Simulation summary

compound, system, method, remark, result
bare W(110) slab, "reaction Hf(MeCp)2Me2 → C14H19Hf* + H* (by C-H scission; Hf(MeCp)2Me2 = dimethylbis(methylcyclopentadienyl)hafnium) at a full inhibitor layer of bis(dimethylamino)dimethylsilane (bound by SiMe2(NMe2)2 → SiC4H12N* + C2H6N*; 1.3 per nm²), 1.48 nm² supercell, gas pressure 10 Pa", transition-state theory on optB88-vdW//r2SCAN+rVV10, "not checked against measurements; assumes that the H is carried off; the inhibitors move aside, over an unknown barrier; with estimated vibrations", "log10 of the net rate per site in s⁻¹, ignoring competing reactions (150 °C) -9.6; log10 of the net rate per site in s⁻¹, ignoring competing reactions (250 °C) -8.4; log10 of the net rate per site in s⁻¹, ignoring competing reactions (350 °C) -7.5"
a-SiO2 with an OH site density of 4.1 sites/nm², "reaction O-H* + Mo(MeCp)(CO)2(NO) → O-Mo(CO)2(NO)* + MeCpH (Mo(MeCp)(CO)2(NO) = dicarbonyl(methylcyclopentadienyl)(nitrosyl)molybdenum) at a full inhibitor layer of (dimethylamino)trimethylsilane (bound by SiMe3(NMe2) + H* → SiC3H9* + C2H7N; 2.8 per nm²), less one molecule per cell,, 1.45 nm² supercell, gas pressure 10 Pa", transition-state theory on r2SCAN+rVV10, "not checked against measurements; from a constrained structure, not a true saddle; includes a rearrangement of the surface; one patch of a glass that a learned potential made; the slab has a lower form; with estimated vibrations", "log10 of the net rate per site in s⁻¹, ignoring competing reactions (150 °C) -7.7; log10 of the net rate per site in s⁻¹, ignoring competing reactions (250 °C) -6.4; log10 of the net rate per site in s⁻¹, ignoring competing reactions (350 °C) -5.6"
bare amorphous HfO2 surface, "reaction MoF6 → MoF5* + F*, 1.19 nm² supercell, gas pressure 10 Pa", transition-state theory on rev-vdW-DF2//r2SCAN+rVV10, "this method missed its lab check on sticking probabilities; a higher saddle may lie on the way; a lower, reacted state exists; an upper limit; includes a rearrangement of the surface; no saddle was found; one patch of a glass that a learned potential made", "log10 of the net rate per site in s⁻¹, ignoring competing reactions (150 °C) 4.2; log10 of the net rate per site in s⁻¹, ignoring competing reactions (250 °C) 4.2; log10 of the net rate per site in s⁻¹, ignoring competing reactions (350 °C) 4.2; log10 of the net rate per site in s⁻¹, ignoring competing reactions (450 °C) 4.1"
TiN(111) fully covered by NH groups sitting where the next N atoms would be, "reaction N-H* + Hf(OtBu)4 → N-Hf(OtBu)3* + tBuOH (Hf(OtBu)4 = tetrakis(tert-butoxo)hafnium), 1.47 nm² supercell, gas pressure 10 Pa", transition-state theory on rev-vdW-DF2//r2SCAN+rVV10, this method missed its lab check on sticking probabilities; the saddle covers only part of the step, "log10 of the net rate per site in s⁻¹, ignoring competing reactions (150 °C) -7.4; log10 of the net rate per site in s⁻¹, ignoring competing reactions (250 °C) -7.1; log10 of the net rate per site in s⁻¹, ignoring competing reactions (350 °C) -6.9; log10 of the net rate per site in s⁻¹, ignoring competing reactions (450 °C) -6.7"
amorphous Si3N4 with 4.3×10¹⁴ cm⁻² NH2 and 4.3×10¹⁴ cm⁻² NH, "reaction [C2H3O2]* + MoCp2H2 → H* + [C2H3O2]MoH(C5H5)2 (MoCp2H2 = bis(cyclopentadienyl)dihydridomolybdenum) at a full inhibitor layer of acetic acid (bound by AcOH + NH2* → C2H3O2* + NH3; 4.3 per nm²), less one molecule per cell,, 1.16 nm² supercell, gas pressure 10 Pa", transition-state theory on HSE06-D3(BJ)//r2SCAN+rVV10, not checked against measurements; a higher saddle may lie on the way; an unconfirmed saddle; its edge-sharing tetrahedra may be unusually reactive; one patch of a glass that a learned potential made; the slab has a lower form; with estimated vibrations, "log10 of the net rate per site in s⁻¹, ignoring competing reactions (150 °C) -28.5; log10 of the net rate per site in s⁻¹, ignoring competing reactions (250 °C) -23.4; log10 of the net rate per site in s⁻¹, ignoring competing reactions (350 °C) -19.9"
bare Ru(0001) slab, "reaction [C4H9S]* + TiBr4 → Br* + [C4H9S]TiBr3 at a full inhibitor layer of butanethiol (bound by BuSH → C4H9S* + ½ H2; 5.7 per nm²), 1.57 nm² supercell, gas pressure 10 Pa", transition-state theory on r2SCAN+rVV10, "not checked against measurements; from a constrained structure, not a true saddle; the top may be a constrained point on the way into the layer; with estimated vibrations", "log10 of the net rate per site in s⁻¹, ignoring competing reactions (250 °C) -20.2; log10 of the net rate per site in s⁻¹, ignoring competing reactions (400 °C) -15.8; log10 of the net rate per site in s⁻¹, ignoring competing reactions (550 °C) -12.9"
bare Cu(111) slab, "reaction Ru(EtCp)2 → C14H17Ru* + H* (by C-H scission; Ru(EtCp)2 = bis(ethylcyclopentadienyl)ruthenium) at a full inhibitor layer of butyl(dimethylamino)dimethylsilane (bound by SiMe2(nBu)(NMe2) → SiC8H20N* + ½ H2; 1.3 per nm²), less one molecule per cell,, 1.48 nm² supercell, gas pressure 10 Pa", transition-state theory on rev-vdW-DF2//r2SCAN+rVV10, "not checked against measurements; an unconfirmed saddle; assumes that the H is carried off; the inhibitors move aside, over an unknown barrier; with estimated vibrations", "log10 of the net rate per site in s⁻¹, ignoring competing reactions (150 °C) -8.0; log10 of the net rate per site in s⁻¹, ignoring competing reactions (250 °C) -6.6; log10 of the net rate per site in s⁻¹, ignoring competing reactions (350 °C) -5.6"